solid Mn(C5H5)(C3H2F2)(CO)2 (C3H2F2 has SMILES C=C=C(F)F) (molecular solid, space group: P1̄, formula units per primitive cell: 2) was studied in rev-vdW-DF2 (remark: this method missed its lab check on differences between like compounds; this functional's sublimation energies depend on the pseudopotentials), where its static energy of sublimation ΔE_sub, phonons and molecular vibrations excluded equals 92.5 kJ/mol, its solid-to-gas enthalpy change at 298 K equals 87.4 kJ/mol, its cohesive energy of the crystal relative to unrelaxed molecules equals 96.3 kJ/mol and its energy of the gas-phase optimised molecule relative to the isolated molecule in its crystal conformation equals -3.8 kJ/mol.
Within r2SCAN-D4//rev-vdW-DF2, solid Cr(C10H21O)3O (C10H21O has SMILES CC(C)(C)C(C)([O-])C(C)(C)C) (molecular solid, space group: C2/c, formula units per primitive cell: 4) (remark: the same calculation in rev-vdW-DF2 missed its lab check on differences between like compounds) is found to have a static energy of sublimation ΔE_sub, phonons and molecular vibrations excluded of 137.6 kJ/mol, a Δ_subH at 298 K (approximated by static Δ_subE − 2RT) of 132.6 kJ/mol and a D4 dispersion contribution to the static sublimation energy of 105.0 kJ/mol.